With hybrid DFT (HSE06), we obtain for La2Pd2O7 (space group Fd-3m) (temperature: 300) a lattice thermal conductivity along the c axis at 300 K (BTE, HSE06) of 9.12 W/(m·K).
With hybrid DFT (HSE06), we obtain for Cu$_2$ZnSiTe$_2$S$_2$ (space group Fmm2) (temperature: 300) a lattice thermal conductivity along the c axis at 300 K (BTE, HSE06) of 3.74 W/(m·K).